Calculated properties

Rb4Ge(P2S6)2 in C2/c, #15 was studied in HSE06, where its theoretical band gap equals 3.40 eV. Experimentally, Rb4Ge(P2S6)2 (monoclinic) has a band gap of 3.0 eV.
Within B3LYP, δ-CsPbI3 (on the r2SCAN+rVV10 structure) is found to have a theoretical band gap of 3.60 eV.
Na3WO4Cl in P4/nmm, #129 (on the r2SCAN structure) was studied in QSGW, where its theoretical band gap equals 9.22 eV.
Within DD-RSH-CAM with spin-orbit coupling, potassium tin sulfide (K2Sn2S5) in C2/c, #15 (on the r2SCAN+rVV10 structure) is found to have a theoretical band gap of 3.03 eV. Experiment gives K2Sn2S5 (C2/c) a band gap of 2.36 eV (monoclinic).